compound  symmetry  method  remark  heat of formation [eV/atom]
Ga6AsP3Sb2  P1  DFT (LDA)  doubtful: it includes the strain energy of another functional's geometry  -0.26
B7N6As  R3m  DFT-HSE06  -  -0.83
NiPdTiSi  F-43m  DFT-HSE06  doubtful: it includes the strain energy of another functional's geometry  -0.66
ScB3N4  P-4m2  PET-OMat-S (machine-learned potential)  -  -0.90
FePb3SeTe3  R3m  SevenNet-l3i5 (machine-learned potential)  not the ground state  -0.22
Zr2Hf2As  P-3m1  DFT-PBEsol  -  -0.29
NaAsTi2O6  C2/m  DFT-PBEsol  -  -2.34
RuRhCdSn  F-43m  RPA@r²SCAN  -  -0.23